Formula, Symmetry, Theory, Remark, Mixing energy relative to SnC and HfC in the P63mc structure [meV/atom]
Sn₅HfC₆, P31m, PET-MAD-S 1.6 (machine-learned potential), doubtful: the cell and its end members may not have kept one structure, 85.72
SnHfC₂, Cm, PET-MAD-S 1.6 (machine-learned potential), doubtful: the cell and its end members may not have kept one structure, 198.3